Computed values

Formula & Space group & Functional & Result \\
\hline
Ga2 Sc1 Ti1 & #123 & r2SCAN & V/N 16.9 Å³ per atom \\
Ba6Ag2Zn & Fmmm & r2SCAN+rVV10 & CIELAB lightness L* 75; CIELAB red-green coordinate a* 3; CIE 1976 b* coordinate 9; CIELAB chroma C* 10 \\
Ca1 Co1 O5 Po1 & #15 & r2SCAN+U & E(VB) − E(VB−1) in the spin channel of the valence-band maximum 0.00 eV \\
Nd(SeO3)Cl & Pnma & r2SCAN & number of 2p electrons per oxygen atom in filled states 4.8; normalized first moment of the occupied O 2p projected density of states about the VBM -2.59 eV \\
C5H4BaN2O5 & P-1 & HSE06 & calculated smallest direct band-gap energy E_g,dir 4.88 eV; calculated band gap including spin-orbit coupling 4.88 eV \\
Mo1 S4 Se4 W3 & #156 & r2SCAN+rVV10 & calculated direct band gap with SOC 0.43 eV \\
Ga1 Ir1 Mg2 & #194 & r2SCAN & Drude plasma energy ħΩ_p 5.18 eV; root-mean-square Fermi velocity 5.93 ×10⁵ m/s; product of resistivity and mean free path 12.1 ×10⁻¹⁶ Ω m²; minimum plasma frequency 3.96 eV; max. plasma freq. 5.69 eV; resistivity–mean free path product along the best axis 11.1 ×10⁻¹⁶ Ω m² \\
Ag2Cr2AsS6 & C2/m & r2SCAN & electron effective mass 4.50 mₑ \\
C6H10F6N2Si & P2/c & HSE06 & calculated smallest direct band-gap energy E_g,dir 5.47 eV; calculated band gap including spin-orbit coupling 5.45 eV \\
Hf3 Mn2 Rh1 & #123 & r2SCAN & interband imaginary permittivity ε″ at 3 eV 21; interband imaginary permittivity ε″ at 5 eV 12 \\
IrZnIn & Pmmm & r2SCAN & enthalpy of formation -0.28 eV/atom \\
Sr4Te3 & R-3m & HSE06 & calculated bandgap energy 0.00 eV \\
Au4Ge & Cmmm & r2SCAN & reflectance at 450 nm 56 %; reflectance at 550 nm 60 %; reflectance at 633 nm 69 %; reflectance at 650 nm 72 % \\
Nb1 S6 Ti2 & #12 & r2SCAN+rVV10 & elastic shear modulus 22.2 GPa; elastic modulus 56.8 GPa; Poisson's ratio 0.28; ρ 3.54 g cm⁻³; B 33.7 GPa; A^U 13 \\
Ca4 Cu1 Rh1 & #15 & r2SCAN & bandwidth of hyperbolic dispersion 0.00 eV; mean imaginary dielectric constant ε₂ due to interband transitions at wavelengths of 800 to 2500 nm 35 \\
Sc3Ru2RhSn3 & P-62m & r2SCAN & number of 3d electrons per scandium atom in filled states 1.8; DOS-weighted average of E − E_F over occupied Sc 3d states -1.96 eV; number of 4d electrons per ruthenium atom in filled states 7.6; DOS-weighted average of E − E_F over occupied Ru 4d states -1.83 eV; number of 4d electrons per rhodium atom in filled states 8.5; DOS-weighted average of E − E_F over occupied Rh 4d states -2.72 eV \\